Computed values

Crystal, Symmetry, Method, Density of states at the Fermi level [per eV per atom]
Al2Ga2CaBa, P-3m1, r2SCAN, 0.47